low-density a-InGaZnO4 model with ρ = 5.53 g·cm⁻³, O atom (bonded to 2 In, 1 Ga and 1 Zn; to 1 In, 1 Ga and 1 Zn without the defect; 3.36 Å from the defect) at an O vacancy (charge 0; the missing O was bonded to 2 In and 1 Ga; nearest metals In at 1.5 Å, In at 2.0 Å, Ga at 2.9 Å, Ga at 3.2 Å and In at 3.2 Å)
functional: r2SCAN meta-GGA
remark: not checked against measurements; a learned potential made the glass; with the core hole its sign may differ
initial-state ΔBE(O 1s) vs. the O mean in the defect-free film: -0.09 eV
defect-induced initial-state shift in the O 1s binding energy of the same atom: -0.16 eV